Q: What does DFT-r2SCAN give for a Ru(10-12) slab?
A: The work function is 4.59 eV.
Experiment gives Ru (hcp, P63/mmc) a work function of 4.52 eV (photoelectric).

Task: estimate the DFT-r2SCAN result for the (170) surface of TbMgNi (Cmcm) (no spin).
Answer: work function 3.31 eV

Q: What does DFT-r2SCAN give for the (101) surface of Ac2SnTe (I41/amd)?
A: The work function is 3.13 eV.

Task: estimate the DFT-r2SCAN result for a CoMoP₂(11-28) slab (P6₃/mmc) (spin polarisation off).
Answer: work function 4.91 eV

Q: What does DFT-r2SCAN give for a B2 AgCd(221) slab?
A: The work function is 4.12 eV.

Q: What does DFT-r2SCAN give for an ordered Mg₁.₅Zn₁.₅Ga₄(100) slab (Immm)?
A: The work function is 4.25 eV.

Q: What does DFT-r2SCAN give for an AcCaIn(10-12) slab (P6₃/mmc)?
A: The work function is 3.15 eV.

Task: estimate the r2SCAN+rVV10 result for a S₂TlY₄(023) slab (Cmcm).
Answer: work function 3.22 eV

Task: estimate the DFT-r2SCAN result for an ordered Hf₀.₂₅Ti₀.₇₅N(01-15) slab (R-3m).
Answer: work function 2.94 eV

Task: estimate the DFT-r2SCAN result for a Hf₃NP(131) slab (Cmcm).
Answer: work function 3.53 eV

Task: estimate the r2SCAN+rVV10 result for the (20-1) surface of Sr4Nb5O15 (C2/m).
Answer: work function 3.19 eV

Task: estimate the DFT-PBEsol result for a Cu₂SnZr(10-12) slab (P6₃/mmc).
Answer: work function 4.12 eV